Computed values

Calculations on the (11-20) surface of BiGaO3 (space group R-3) (10.3 Å film) with HISS yield a computed smallest direct gap of 4.596 eV. Calculations on a (010) slab of monoclinic Ga2AlB2As5 (space group Cm) (3.7 Å thick layer) with r2SCAN yield a computed smallest direct gap of 1.843 eV. With HSEsol, we obtain for a (010) slab of monoclinic CsAsH (space group C2/m) (5.6 Å thick layer) a computed smallest direct gap of 1.331 eV. Calculations on a (010) slab of monoclinic CdZn3S3Se (space group Cm) (3.9 Å thick layer) with HSE06 yield a computed smallest direct gap of 3.825 eV. With TASK, we obtain for a 2D form of monoclinic zirconium tin sulfide ZrSnS4 (space group P2_1/m) (2-layer-thick film) a computed smallest direct gap of 2.290 eV. Calculations on orthorhombic HgZnSeTe (space group Pmn2_1) with HSE06 yield a computed smallest direct gap of 0.529 eV. Calculations on a (110) slab of tetragonal cadmium tin selenide CdSn3Se4 (space group P4/mmm) (8.8 Å thick layer) with HSE06 yield a computed smallest direct gap of 0.571 eV. Calculations on a (10-10) slab of trigonal magnesium cadmium zinc sulfide MgCd3Zn2S6 (space group P31m) (6.0 Å thick layer) with r2SCAN yield a computed smallest direct gap of 2.904 eV. With r2SCAN, we obtain for monoclinic Ca2ZnNAs (space group P2_1/m) a computed smallest direct gap of 1.387 eV. With HSE06+D3(BJ), we obtain for a sheet of MgSn7O8 (space group Amm2) (1 layer) a computed smallest direct gap of 3.540 eV. Calculations on ZnTiN2 (space group Pna21) with HSE06 yield a computed smallest direct gap of 4.024 eV. Calculations on a (001) slab of triclinic NaSO4 (space group P-1) (17.3 Å thick layer) with HISS yield a computed smallest direct gap of 7.979 eV. With HSE06, we obtain for the (010) surface of NaAlSe2 (space group C2/c) (4.4 Å film) a computed smallest direct gap of 4.099 eV. Calculations on a (001) slab of tetragonal KBH4 (13.0 Å thick layer) with HISS yield a computed smallest direct gap of 7.514 eV. Calculations on a (11-20) slab of rhombohedral Cd3Hg2S2Te3 (space group R3m) (8.8 Å thick layer) with mBEEF yield a computed smallest direct gap of 1.354 eV. Calculations on a (100) slab of tetragonal MgZn2SSe2 (space group I-4m2) (7.9 Å thick layer) with HSE03 yield a computed smallest direct gap of 3.084 eV. With HISS+SOC, we obtain for a 2D form of monoclinic calcium lead bromide Ca2PbBr6 (space group C2/m) (2-layer-thick film) a computed smallest direct gap of 4.165 eV. With HSE06+D3, we obtain for a sheet of WSTe (space group Pmma) (1 layer) a computed smallest direct gap of 1.826 eV. With HSE06, we obtain for a sheet of Hf2Sn2PtSe10 (space group Cm) (1 layer) a computed smallest direct gap of 1.823 eV. Calculations on a sheet of PdSeO3 (space group C2/m) (2 layers) with HISS yield a computed smallest direct gap of 3.242 eV and a hole mass (harmonic mean over directions) of 1.913 m_e. With HSE06, we obtain for a (010) thin film of calcium magnesium oxide CaMgO2 (roughly 9 angstroms thick) a computed smallest direct gap of 4.275 eV. With HSE06, we obtain for monoclinic lead tin telluride Pb5SnTe6 (space group C2/m) a computed smallest direct gap of 0.933 eV and a hole mass (harmonic mean over directions) of 0.124 m_e. With LDA, we obtain for SrZnBiH (space group P3m1) a computed smallest direct gap of 0.311 eV. Calculations on a sheet of Hf2S3Se (space group Pm) (1 layer) with HSE06+D3 yield a computed smallest direct gap of 1.772 eV. Calculations on ZnSe (space group Pmmn) with PBEsol yield a computed smallest direct gap of 1.233 eV. Measurements on ZnSe (F-43m) find a band gap of 2.6 eV (0 K). Calculations on a (11-20) slab of rhombohedral titanium ruthenium antimonide Ti2Ru3Sb2 (space group R3m) (10.9 Å thick layer) with PBEsol (remark: doubtful: the gap is so narrow that the bands may be crossed or inverted) yield a computed smallest direct gap of 0.170 eV. With GAM, we obtain for a (010) slab of monoclinic SnGe4Si (space group Cm) (film thickness: 6.1 Å, termination: H) a computed smallest direct gap of 1.661 eV. With PBEsol, we obtain for a (110) thin film of CdSiSb2 (around 9 Å in thickness, indices relative to the ordered structure's axes, outermost Sb exchanged for P) a computed smallest direct gap of 0.575 eV. Calculations on orthorhombic CuBiSF2 (space group Cmcm) with HISS+SOC yield a computed smallest direct gap of 3.353 eV. Calculations on a (100) slab of tetragonal Rb2MgCl2I2 (space group I4/mmm) (5.1 Å thick layer) with HISS+SOC yield a computed smallest direct gap of 4.803 eV. Calculations on the (010) surface of Y2Zr2O7 (space group C2/m) (4.7 Å film) with r2SCAN+D3(BJ)-ATM yield a computed smallest direct gap of 3.852 eV. Calculations on orthorhombic potassium silver vanadium sulfide K2AgVS4 (space group Fddd) with HSE06 yield a computed smallest direct gap of 2.483 eV.